Simulation summary

* Cu₃Sn(100) (Pmmn) grown on ZrTe(10-11) (P-6m2): r2SCAN+rVV10 shortest film–substrate distance 2.68 Å, ΔΦ (film relative to the substrate) 1.51 eV
* ZnTe(110) (F-43m)/Li₃NbO₄(110) (I-43m) interface: r2SCAN+rVV10 with HSE06 band edges valence band offset ΔE_v (positive if lower in the substrate) 2.98 eV, conduction band offset ΔE_c (positive if lower in the substrate) -0.465 eV
* CuAlTe₂(110) (I-42d)/CuInSe₂(110) (I-42d) interface: r2SCAN+rVV10 with HSE06 band edges valence band offset ΔE_v (positive if lower in the substrate) 0.255 eV, conduction band offset ΔE_c (positive if lower in the substrate) 1.62 eV
* In₃Y/amorphous SiO₂: r2SCAN with HSE06 band edges (remark: a learned potential made the glass; doubtful) p-type barrier height 5.39 eV
* Sb₂Te(0001) (P-3m1) grown on Bi₂MoO₆(100) (Pca2₁): r2SCAN+rVV10 (remark: this method failed a lab check: work of separation) interface separation energy 0.346 J m⁻²
* Ta(110) (Im-3m)/DyCl₃(010) (Cmcm) interface, lattice match 2: r2SCAN+rVV10 with HSE06 band edges (remark: this method failed a lab check: a barrier's change between two metals on one substrate; 4f levels left out) n-type barrier height 0.237 eV, p-type barrier height 4.55 eV
* Cu(111) (Fm-3m) grown on TaMoN(001) (P4/nmm): r2SCAN+rVV10 interface separation energy 2.08 J m⁻², shortest film–substrate distance 2.18 Å, ΔΦ (film relative to the substrate) 2.16 eV
* FeRh(100) (Pm-3m)/SrAgP(10-10) (P6₃/mmc) interface: r2SCAN+rVV10 with HSE06 band edges (remark: this method failed a lab check: a barrier's change between two metals on one substrate) n-type barrier height 1.03 eV, p-type barrier height -0.0848 eV
* Fdd2 Ba3P4(010) on R-3m Sr2NBr(0001), fit 2: r2SCAN+rVV10 with HSE06 band edges valence band offset ΔE_v (positive if lower in the substrate) 1.64 eV, conduction band offset ΔE_c (positive if lower in the substrate) -0.169 eV
* Ag(100) (Fm-3m) grown on KMgF₃(100) (Pm-3m): r2SCAN+rVV10 (remark: this method failed a lab check: work of separation) interface separation energy 0.545 J m⁻²
* SiO₂(100) (P4₃2₁2)/NaI(100) (Fm-3m) interface, lattice match 3: r2SCAN+rVV10 with HSE06 band edges valence band offset ΔE_v (positive if lower in the substrate) -4.57 eV, conduction band offset ΔE_c (positive if lower in the substrate) -1.45 eV
* Im-3m Ta(110) on Cmcm ZrTe5(010): r2SCAN+rVV10 interface separation energy 1.59 J m⁻², shortest film–substrate distance 2.69 Å, ΔΦ (film relative to the substrate) 0.508 eV
* Cu(111) (Fm-3m) grown on InN(10-10) (P6₃mc): r2SCAN+rVV10 (remark: this method failed a lab check: work of separation) interface separation energy 2.06 J m⁻²
* ZnTe(111)A (F-43m)/Li₂O(111) (Fm-3m) interface, lattice match 2: r2SCAN+rVV10 with HSE06 band edges valence band offset ΔE_v (positive if lower in the substrate) 2.13 eV, conduction band offset ΔE_c (positive if lower in the substrate) -2.50 eV
* TaSi₂ deposited on SiGe(110): r2SCAN with HSE06 band edges n-type barrier height 0.734 eV, p-type barrier height 0.300 eV
* LiI(100) (Fm-3m)/SnO₂(110) (P4₂/mnm) interface, lattice match 2: r2SCAN+rVV10 with HSE06 band edges valence band offset ΔE_v (positive if lower in the substrate) 2.22 eV, conduction band offset ΔE_c (positive if lower in the substrate) 4.33 eV